Simulation summary

crystal  symmetry  case  functional  remark  formation energy E_f [eV]
intermetallic NbRhNi₄  F4̄3m, no. 216  neutral Rh antisite on the Nb site, 24-atom cell, from the pure elements  r2SCAN meta-GGA  -  1.89
ordered In₀.₈₇₅Ga₀.₁₂₅Te₀.₂₅Se₀.₇₅  P3m1, no. 156  neutral vacant In site (site 6 of 7), 48-atom cell, from the pure elements  DFT-LDA  doubtful: it includes the strain energy of another functional's geometry  2.54
ordered Sr₀.₂₅Ca₀.₇₅Zn₂  P3m1, no. 156  neutral H interstitial, 36-atom cell, from the pure elements  PET-OMat-S (machine-learned potential)  -  -0.01
ordered In₀.₅Ga₀.₅As₀.₅Sb₀.₅  P222₁, no. 17  neutral O interstitial, 32-atom cell, from the pure elements  r2SCAN meta-GGA  -  -1.35
barium scandium gold selenide (BaScAuSe₃)  P2₁/m, no. 11  neutral Au antisite on the Se site (next to 3 Au, 2 Ba and 1 Sc), 24-atom cell, from the pure elements  HSE06 hybrid DFT  doubtful: it includes the strain energy of another functional's geometry  2.25
intermetallic V₂Mo₇  P3̄m1, no. 164  neutral Mo antisite on the vanadium site, 36-atom cell, Mo-rich  DFT (PBEsol)  -  -0.07
chromium silver sulfide (CrAg₃S₄)  I4̄2m, no. 121  neutral vacant Ag site (site 1 of 2), 32-atom cell, from the pure elements  MACE-MPA-0 (machine-learned potential)  -  0.43
rubidium thallium indium bromide (RbTl₂InBr₄)  P2/m, no. 10  neutral vacant Tl site (site 2 of 2), 32-atom cell, from the pure elements  PET-OMat-S (machine-learned potential)  -  1.18
intermetallic CaMg₄Ir  Pmma, no. 51  neutral vacant Ir site, 24-atom cell, from the pure elements  r2SCAN meta-GGA  -  1.82
Ti2TaSb  P42/mmc  neutral Ta-on-Sb antisite, 32-atom cell, from the pure elements  r2SCAN meta-GGA  -  0.75
chromium boride (Cr₃B₂)  P4/mbm, no. 127  neutral Cr antisite on the B site, 30-atom cell, B-rich  PET-MAD-S 1.6 (machine-learned potential)  -  4.87
Rb2KAg3Sb2  R-3m  neutral Rb-on-K antisite, 32-atom cell, from the pure elements  PET-OMat-S (machine-learned potential)  -  -0.08
zirconium aluminum oxide (Zr₃AlO)  Cmcm, no. 63  neutral native Al interstitial, 30-atom cell, from the pure elements  r2SCAN meta-GGA  -  3.52
indium monoarsenide (InAs)  -  neutral vacant As site, 32-atom cell, In-rich  DFT (PBEsol)  -  2.19
RuFeIr4  Pmmm  neutral Fe vacancy, 36-atom cell, from the pure elements  r2SCAN meta-GGA  -  2.08
niobium vanadium oxide (NbVO₅)  P4/nmm, no. 129  neutral vacant O site (next to 1 Nb), 28-atom cell, from the pure elements  r2SCAN meta-GGA  -  4.63